Computed values

Na5HCl4 in C2/m by SevenNet-0+D3(BJ) (machine-learned potential) -> elastic Debye temperature 331.4 K